DFT results

At the rev-vdW-DF2 level, TiSnS2Se2 [No. 164] shows a formation energy per atom of -0.8 eV atom⁻¹.
At the PBEsol level, Sr2CuSb2O8 [No. 12] shows a formation energy per atom of -1.7 eV atom⁻¹.
According to PBEsol, Co8Pt3 [C2/m] has a formation energy per atom of 0.0 eV atom⁻¹.
According to r2SCAN, ordered Mg0.25Cd0.25Zn0.5O [No. 65] has a formation energy per atom of -1.8 eV atom⁻¹.
At the HSE06 level, TiCu2Al [No. 123] shows a formation energy per atom of -0.2 eV atom⁻¹.
According to PBEsol, Li2CaNb2O7 [No. 139] has a formation energy per atom of -2.8 eV atom⁻¹.
At the rVV10 level, C3H20N4O10 [No. 42] shows a formation energy per atom of -0.9 eV atom⁻¹.
At the MS-PBEl level, SbInO3 [No. 62] (remark: doubtful: it includes the strain energy of another functional's geometry) shows a formation energy per atom of -1.3 eV atom⁻¹.
According to HSE06, Ca4Zn2N2BiSb [No. 123] (remark: doubtful: it includes the strain energy of another functional's geometry) has a formation energy per atom of -0.7 eV atom⁻¹.
At the PBEsol level, Cs2SrF4 [No. 139] shows a formation energy per atom of -3.2 eV atom⁻¹.
At the OFR2 level, V2RuPt [No. 65] (remark: doubtful: it includes the strain energy of another functional's geometry) shows a formation energy per atom of -0.4 eV atom⁻¹.
According to SOGGA, Rh3Co4Ni [No. 6] (remark: doubtful: it includes the strain energy of another functional's geometry) has a formation energy per atom of 0.1 eV atom⁻¹.
According to HSE06, MnRu4Si3 [No. 139] has a formation energy per atom of -0.7 eV atom⁻¹.
At the PET-OMat-S (machine-learned potential) level, Zr2As2Te [Immm] shows a formation energy per atom of -0.8 eV atom⁻¹.
According to SevenNet-0+D3(BJ) (machine-learned potential), Ga2ScAlO6 [No. 12] has a formation energy per atom of -2.5 eV atom⁻¹.
According to PBEsol+D3, C2H6N10S2 [P-1] has a formation energy per atom of -0.2 eV atom⁻¹.
At the PBEsol level, YMnFeSi2 [C2] shows a formation energy per atom of -0.7 eV atom⁻¹.
According to PBEsol, CoPt4Ni3 [No. 139] has a formation energy per atom of -0.1 eV atom⁻¹.
According to PET-OMat-S (machine-learned potential), TaPd2Cu [No. 123] has a formation energy per atom of -0.3 eV atom⁻¹.
According to PET-OMat-S (machine-learned potential), Fe3Pd5 [P4/mmm] has a formation energy per atom of -0.1 eV atom⁻¹.
At the PET-OMat-S (machine-learned potential) level, Pd6CuIn2 [C2/m] shows a formation energy per atom of -0.4 eV atom⁻¹.
According to GAM, BaCuSO6 [P312] has a formation energy per atom of -0.9 eV atom⁻¹.
At the mBEEF level, KAsO3 [Immm] (remark: doubtful: it includes the strain energy of another functional's geometry) shows a formation energy per atom of -1.6 eV atom⁻¹.
At the PBEsol level, ordered GaTe0.5S0.5 [No. 123] shows a formation energy per atom of -0.3 eV atom⁻¹.